Q: What does r²SCAN give for an In atom (bonded to 5 O; to 6 O without the defect; 2.37 Å from the defect) at an O vacancy (charge 0; the missing O was bonded to 1 In and 3 Ga; nearest metals Ga at 1.8 Å, Ga at 2.3 Å, Ga at 2.3 Å, In at 2.4 Å and Ga at 3.6 Å) in amorphous InGaZnO$_{4}$ (remark: not checked against measurements; a learned potential made the glass; it may ionize in a larger cell; with the core hole its sign may differ)?
A: The In 1s binding energy shift in the initial-state approximation, relative to the In mean in the pristine film is 0.10 eV and the In 1s binding energy shift without final-state effects, relative to the same atom in the absence of the defect is 0.16 eV.

Q: What does transition-state theory on rev-vdW-DF2//r²SCAN+rVV10 give for the etch step (*O)2SiF2 + HCl(g) → (*O)SiClF2 + *OH (HCl breaking the Si-O back bond; once the site has reacted with 1 HF) on a-SiO$_{2}$ surface, OH coverage 4.1 nm⁻² (at a site where one Si atom starts bonded to F at 1.57, F at 1.57, O at 1.61, O at 1.61 Å, 1.45 nm² cell) (remark: r2SCAN+rVV10 missed its lab check on barriers; one patch of a glass that a learned potential made; one site of one small amorphous model; the surface is metastable, as it has a lower form)?
A: The log10(rate/s⁻¹) per free site, from the gas at 1 Torr and 25 °C is -14.4, the log10(rate/s⁻¹) per free site, from the gas at 1 Torr and 250 °C is -7.5, the log10(rate/s⁻¹) per free site, from the gas at 1 Torr and 600 °C is -3.8, the log10(k/s⁻¹) from the adsorbed state at 25 °C is -11.8, the log10(k/s⁻¹) from the adsorbed state at 250 °C is -1.7 and the log10(k/s⁻¹) from the adsorbed state at 600 °C is 3.7.